Computed values

## 3C-SiC [F-43m], Sn substituting for Si, 1 in 16
PBE results
cell length a: 4.430 Å
mean distance between the dopant and its 4 nearest neighbours: 2.114 Å
relative change in volume per atom: 2.867 %

## MoW2S4Se2, two-dimensional structure
HSE06@PBE results
conduction band minimum below the vacuum level: 3.59 eV

## α-elemental magnesium, neutral V_Mg, 36-atom cell, from the pure elements
vdW-DF results
remark: doubtful: it includes the strain energy of another functional's geometry
ΔEf: 0.68 eV
lab value: Mg (hcp, P63/mmc): vacancy formation energy = 0.79 eV

## ordered ZnSn0.25Si0.25Ge0.5N2 [P1]
PBEsol results
volume per atom: 11.5 Å³ per atom